First-principles data

Formula & Case & Functional & Remark & Result \\
\hline
the reaction Rh(CH2CHCH2)(CH2CHCH)* → Rh(CH2CHCH2)* + CH2CHCH* on Rh(100) & - & optB88-vdW//rev-vdW-DF2 & the same calculation in rev-vdW-DF2 missed its lab check & reaction barrier measured from the adsorbed reactant 0.20 eV \\
elementary step cyclo[C(CH$_{3}$)(SiI$_{3}$)CHCHCHCH]* → cyclo[C(CH$_{3}$)(SiI$_{2}$)CHCHCHCH]* + I* on ZrSi$_{2}$(021) with Si termination (lattice setting c < a < b) & - & optB88-vdW//rev-vdW-DF2 & the same calculation in rev-vdW-DF2 missed its lab check & reaction barrier measured from the adsorbed reactant 0.24 eV; transition-state energy relative to the gas-phase reactant -1.07 eV \\
Ru(acac)2(CO)$_{2}$* → Ru(acac)(CO)$_{2}$* + acac* step on Ru(0001) with 5.0 CH$_{3}$ per 100 Å² preadsorbed & 1.59 nm² cell, acac: acetylacetonate & RPBE//rev-vdW-DF2 & the reactant is unbound in this method, so this means little & reaction barrier measured from the adsorbed reactant 1.20 eV \\
Si$_{2}$Cl$_{6}$* → SiCl$_{2}$SiCl$_{3}$* + Cl* on Br-precovered, Si-terminated tetragonal MoSi$_{2}$(112) (4.8 Br/nm²) & in-plane cell area 1.24 nm² & rev-vdW-DF2 & this method missed its lab check on clean surfaces' barriers; the surface itself rearranges; the layer rearranges into a higher form than its reference, and a lower one may exist; the saddle is mainly another motion than the bond's breaking & reaction barrier measured from the adsorbed reactant 1.62 eV; transition-state energy relative to the gas-phase reactant 1.24 eV \\
elementary step Mo((CH$_{3}$)$_{3}$CN)2(N(CH$_{3}$)$_{2}$)2(ads) → Mo((CH$_{3}$)$_{3}$CN)2(CH$_{3}$NCH$_{2}$)(N(CH$_{3}$)$_{2}$)(ads) + H(ads) on NH-precovered Mo(321) (9.0 NH nm⁻²) & in-plane cell area 1.67 nm² & rev-vdW-DF2 & this method missed its lab check on clean surfaces' barriers; the layer rearranges into a higher form than its reference, and a lower one may exist; it may split as it lands; the search may have missed a lower arrangement of the layer & reaction barrier measured from the adsorbed reactant 0.72 eV \\
the reaction cyclo[CCHCHCHCH]* → CHCHCHCHC* on Si-terminated Mo5Si3(110) & - & r2SCAN+rVV10//rev-vdW-DF2 & the same calculation in rev-vdW-DF2 missed its lab check & reaction barrier measured from the adsorbed reactant 1.14 eV \\
the reaction CH3C* → CH3* + C* on Ni/Si-terminated NiSi(010) (axes b < a < c) & - & optB88-vdW//rev-vdW-DF2 & the same calculation in rev-vdW-DF2 missed its lab check; the barrier may be too low, as DFT didn't follow the whole path & reaction barrier measured from the adsorbed reactant 1.36 eV \\
SiCl$_{4}$* → SiCl$_{3}$* + Cl* on Ni-precovered, Si-terminated NiSi$_{2}$(111) (15.6 Ni/nm²) & in-plane cell area 1.15 nm² & RPBE//rev-vdW-DF2 & DFT didn't follow the whole path; the reactant is unbound in this method, so this means little & reaction barrier measured from the adsorbed reactant 0.26 eV \\
reaction SiHCl$_{3}$* → SiCl$_{3}$* + H* on Ni-terminated δ-Ni$_{2}$Si(100) (axes b < a < c) precovered with 2.9 PF$_{3}$ per nm² & in-plane cell area 1.05 nm² & r2SCAN+rVV10//rev-vdW-DF2 & the same calculation in rev-vdW-DF2 missed its lab check on clean surfaces' barriers; the layer rearranges into a higher form than its reference, and a lower one may exist; an adsorbed state may be short-lived; it may split as it lands & reaction barrier measured from the adsorbed reactant 0.05 eV \\
reaction Ru(tmm)(CO)3* → Ru(CH2C(CH)CH2)(CO)3* + H* on Al/Ru-terminated RuAl(110) & tmm: trimethylenemethane & RPBE//rev-vdW-DF2 & a pose with a barely broken bond is lower & reaction barrier measured from the adsorbed reactant 0.43 eV \\
MoOCl$_{4}$* → MoCl$_{4}$* + O* on I-precovered, Si-terminated Mo$_{3}$Si(110) (5.2 I/nm²) & in-plane cell area 1.35 nm² & r2SCAN+rVV10//rev-vdW-DF2 & the same calculation in rev-vdW-DF2 missed its lab check on clean surfaces' barriers; the layer rearranges into a higher form than its reference, and a lower one may exist & reaction barrier measured from the adsorbed reactant 1.53 eV; transition-state energy relative to the gas-phase reactant -1.15 eV \\
Co(CH$_{2}$CHCH$_{2}$)(CO)$_{3}$(a) → Co(CH$_{2}$CHCH$_{2}$)(CO)$_{2}$(a) + CO(a) on Si-terminated CoSi$_{2}$(111) with 6.1 adsorbed CH$_{2}$CHCH$_{2}$ per nm² & in-plane cell area 1.49 nm² & optB88-vdW//rev-vdW-DF2 & the same calculation in rev-vdW-DF2 missed its lab check on clean surfaces' barriers; the surface itself rearranges; a lower path may have been missed & reaction barrier measured from the adsorbed reactant 1.25 eV; transition-state energy relative to the gas-phase reactant 0.59 eV \\
the reaction Ti(CH3)2Cp2* → Ti(CH2)(CH3)Cp2* + H* on Si-terminated C54-TiSi2(111) precovered with 8.8 Cl per nm² & 1.82 nm² cell & rev-vdW-DF2 & this method missed its lab check on clean surfaces' barriers; the surface itself rearranges; the layer rearranges into a lower form than its reference; the barrier may be far too high, as the path may not begin at the reactant's lowest pose; counts from the reactant's rearranged layer; the top may be too high, as its layer is in a higher form than the reactant's; may include a further rebuilding of the surface; only an estimate, as no saddle converged & reaction barrier measured from the adsorbed reactant 3.02 eV \\
reaction Pt(CH3)2(CO)2* → Pt(CH3)(CO)2* + CH3* on Si-terminated PtSi(011) (axes b < a < c) precovered with 17.7 Pt per nm² & in-plane cell area 1.58 nm² & r2SCAN+rVV10//rev-vdW-DF2 & the same calculation in rev-vdW-DF2 missed its lab check on clean surfaces' barriers; an adsorbed state may be short-lived; it may split as it lands & reaction barrier measured from the adsorbed reactant 0.47 eV \\
bond-breaking step NH$_{3}$* → NH$_{2}$* + H* on oxygen-precovered iridium (111), 9.7 O nm⁻² & in-plane cell area 1.03 nm² & r2SCAN+rVV10//rev-vdW-DF2 & the same calculation in rev-vdW-DF2 missed its lab check on clean surfaces' barriers; the layer rearranges into a higher form than its reference, and a lower one may exist; the barrier may be too high, as the path starts above the reactants' lowest state; the search may have missed a lower arrangement of the layer & reaction barrier measured from the adsorbed reactant 1.96 eV; E$_{a}$,rev (from separately adsorbed products) 0.51 eV \\
the reaction AlH2(CH3O)* → AlH(CH3O)* + H* on Al-terminated D023-ZrAl3(110) & - & rev-vdW-DF2 & this method missed its lab check & reaction barrier measured from the adsorbed reactant 0.26 eV; transition-state energy relative to the gas-phase reactant -2.25 eV \\
Mo(NH$_{3}$)(PF$_{3}$)$_{3}$(ad) → Mo(NH$_{2}$)(PF$_{3}$)$_{3}$(ad) + H(ad) on β-Mo$_{2}$N(001) (Mo/N-terminated) & - & RPBE//rev-vdW-DF2 & only an estimate, as no saddle converged & reaction barrier measured from the adsorbed reactant 0.55 eV \\
the reaction SiH2I2* → SiH2I* + I* on Ru/Si-terminated CsCl-type RuSi(110) precovered with 6.2 CO per nm² & 0.97 nm² cell & r2SCAN+rVV10//rev-vdW-DF2 & the same calculation in rev-vdW-DF2 missed its lab check on clean surfaces' barriers; it may split as it lands; the saddle has no imaginary mode on a rigid slab & reaction barrier measured from the adsorbed reactant 1.22 eV \\
reaction CH* → C* + H* on Al-terminated γ-TiAl(110) precovered with 15.3 Al per nm² & in-plane cell area 1.37 nm² & rev-vdW-DF2 & this method missed its lab check on clean surfaces' barriers & reaction barrier measured from the adsorbed reactant 1.54 eV; E$_{a}$,rev (from separately adsorbed products) 1.80 eV; transition-state energy relative to that on the clean surface, both referenced to the gas phase 0.79 eV \\
Al(CH$_{3}$)$_{2}$F* → Al(CH$_{3}$)$_{2}$* + F* on the Al-terminated Ni$_{2}$Al$_{3}$(10$\bar{1}$1) surface & - & rev-vdW-DF2 & this method missed its lab check & reaction barrier measured from the adsorbed reactant 0.51 eV; transition-state energy relative to the gas-phase reactant -1.20 eV \\
the reaction Cu(P(CH3)3)(Cp)* → Cu(cyclo[CCHCHCHCH])(P(CH3)3)* + H* on Al-terminated θ-CuAl2(001) precovered with 2.7 CH3CH(CH2)CH3 per nm² & 1.83 nm² cell & rev-vdW-DF2 & this method missed its lab check on clean surfaces' barriers; the surface itself rearranges; a bond is so stretched that an adsorbate may be little more than its pieces; the layer rearranges into a higher form than its reference, and a lower one may exist; the barrier may be far too high, as the path may not begin at the reactant's lowest pose; the search may have missed a lower arrangement of the layer & reaction barrier measured from the adsorbed reactant 0.95 eV \\
the reaction Ni(Cp)* → Ni(cyclo[CCHCHCHCH])* + H* on Al-terminated NiAl(100) & - & r2SCAN+rVV10//rev-vdW-DF2 & the same calculation in rev-vdW-DF2 missed its lab check & reaction barrier measured from the adsorbed reactant 1.55 eV \\
the reaction H2* → 2 H* on Si-terminated IrSi(011) (axes b < a < c) precovered with 12.7 H per nm² & 1.57 nm² cell & RPBE//rev-vdW-DF2 & DFT didn't follow the whole path & reaction barrier measured from the adsorbed reactant 0.30 eV; E$_{a}$,rev (from separately adsorbed products) 0.56 eV; transition-state energy relative to the gas-phase reactant 0.33 eV \\
reaction Al(N(CH3)2)2(dmap)* → Al(N(CH3)2)2* + dmap* on Al/Cu-terminated η2-CuAl(001) (axes b < c < a) & dmap: 1-dimethylamino-2-propoxide & rev-vdW-DF2 & this method missed its lab check; the barrier may be too low, as DFT didn't follow the whole path & reaction barrier measured from the adsorbed reactant 1.00 eV; transition-state energy relative to the gas-phase reactant -2.33 eV \\
surface step [AlH$_{2}$(Me-amd)]_ads → [AlH$_{2}$]_ads + [Me-amd]_ads on the Co(0001) facet & Me-amd: N,N'-dimethylacetamidinate & optB88-vdW//rev-vdW-DF2 & the same calculation in rev-vdW-DF2 missed its lab check; only an estimate, as no saddle converged; a reactant or product has no intact minimum; further bonds break past the saddle & reaction barrier measured from the adsorbed reactant 1.49 eV; transition-state energy relative to the gas-phase reactant -0.79 eV \\
the reaction AlI3* → AlI2* + I* on Al/Ir-terminated IrAl(110) precovered with 3.9 Al per nm² & 1.02 nm² cell & r2SCAN+rVV10//rev-vdW-DF2 & the same calculation in rev-vdW-DF2 missed its lab check on clean surfaces' barriers; it may split as it lands & reaction barrier measured from the adsorbed reactant 0.06 eV \\
the reaction Al(C2H5)2(EtCp)* → Al(C2H5)2* + (EtCp)* on Al/Co-terminated CoAl(110) & - & rev-vdW-DF2 & this method missed its lab check; an adsorbate's ring lies on the surface, and has nearly left its metal & reaction barrier measured from the adsorbed reactant 0.60 eV \\
SiH$_{3}$CH$_{3}$* → SiH$_{2}$CH$_{3}$* + H* on I-precovered, Si-terminated NbSi$_{2}$(10$\bar{1}$2) (5.2 I/nm²) & in-plane cell area 1.53 nm² & optB88-vdW//rev-vdW-DF2 & the same calculation in rev-vdW-DF2 missed its lab check on clean surfaces' barriers; the surface itself rearranges; an adsorbed state may be short-lived; the layer rearranges into a higher form than its reference, and a lower one may exist & reaction barrier measured from the adsorbed reactant 0.21 eV \\
SiH$_{4}$* → SiH$_{3}$* + H* on Ta-precovered, Si-terminated TaSi$_{2}$(10$\bar{1}$2) (17.7 Ta/nm²) & in-plane cell area 1.53 nm² & r2SCAN+rVV10//rev-vdW-DF2 & the same calculation in rev-vdW-DF2 missed its lab check on clean surfaces' barriers; an adsorbed state may be short-lived; it may split as it lands; the layer has a lower arrangement that the search missed & reaction barrier measured from the adsorbed reactant 0.05 eV \\